Simulation summary

| Formula | Space group | Theory | Branch-point energy relative to the valence band maximum [eV] |
|---|---|---|---|
| Ge2 O7 Tl2 | #74 | an estimate of the branch point (r2SCAN) | 2.15 |
| As1 Ba1 Cd1 F1 | #129 | an estimate of the branch point (r2SCAN+rVV10) | -0.08 |